Calculated properties

1. monoclinic Se4Sr (C2/c, No. 15): PBEsol formation energy -0.72 eV/atom